Simulation summary

When Ti3Pt4Bi4 in I-42m is calculated with DFT-r2SCAN, the heat of formation is -0.6 eV per atom.
When iron replacing zinc in ZnCdMgSe₃ in No. 44 (1 in 5) is calculated with r2SCAN+rVV10 (remark: doubtful: it includes the strain energy of another functional's geometry), the substitutional energy is 1.2 eV.
We ran MS1 on the (010) surface of Ga2Al3P4As in Imm2 (5.8 Å film) (remark: doubtful: the cell isn't fully relaxed) and found that its γ_surf is 1.0 J m⁻².
We ran DFT-PBEsol on a (001) slab of AuBaGe₂ in No. 63 (11.2 Å film) and found that its electronic DOS in a window of about ±0.2 eV centered on the Fermi energy is 0.525 states/eV per atom.
When Bi₂AuCa in No. 139 is calculated with DFT-PBEsol, the theoretical band-gap energy is 0.0 eV.
We ran DFT-PBEsol on iron replacing molybdenum (next to 12 Al) in Al₈Mo₂Ti in No. 8 (1 in 10) and found that its electronic DOS in a window of about ±0.4 eV centered on the Fermi energy is 0.473 states/eV per atom, its spin polarization around the Fermi energy is -1.69 %, its net μ_spin per cell is 1.861 μ_B and its maximum atom-resolved spin moment is 1.667 μ_B.
We ran DFT-PBEsol on UCs₂I₂Br₄ in No. 139 and found that its net spin moment is 0.2 μB/atom.
When a neutral Zn interstitial in Sr3Zn8Ga3 in P-1 (28-atom cell, from the pure elements) is calculated with r2SCAN+rVV10, the formation energy is -0.3 eV.